Computed values

Within r2SCAN+D3(BJ), the P_Se defect (site 1 of 4) in triclinic Sn3HfSe8 (P-1) (1 in every 16 substituted) (remark: doubtful: it includes the strain energy of another functional's geometry) is found to have a substitution energy of 2.27 eV.